Computed values

Formula, System, Theory, Remark, Result
Ca-doped tetragonal (P42/nmc) HfO2 with Ca on 3.12% of cation sites and compensating vacancies on 1.56% of O sites, "in-plane cell vectors of the polar phase's (001) plane scaled by -3% biaxial strain, own orientation of lowest energy, one special quasi-random Hf31CaO63 cell", r2SCAN+rVV10, -, mean Bader charge of Ca 1.57 e; mean Bader charge of Hf 2.73 e; mean Bader charge of O -1.37 e
H2 adsorbed on Hf/N-terminated HfN(100), -, detailed balance with unit sticking on optB88-vdW//rev-vdW-DF2, the same calculation in rev-vdW-DF2 missed its lab check on binding energies; the program warned about an electronic state, log10 of the desorption rate constant in s⁻¹ (200 °C) 12.3; log10 of the desorption rate constant in s⁻¹ (300 °C) 12.5; log10 of the desorption rate constant in s⁻¹ (400 °C) 12.5